Calculated properties

aminated m-HfO2(001) with 3.8 bridging NH2/nm² and 3.8 bridging OH/nm², surface Hf atom (bonded to 5 O, and to 2 O of the adsorbate; 1.3 Å below the adsorbate-free surface's top heavy atom) beside reacted CO2 (turned into CH2NO2 (with NH2 from the slab, on Hf)), surface coverage 0.95 nm⁻²
functional: r²SCAN on r²SCAN+rVV10 geometries
remark: the surface is metastable, as it has a lower form; other products may be lower
ground-state Bader charge of Hf: 2.62 e
Bader charge on Hf in the core-hole state, including the charge of the hole: 2.76 e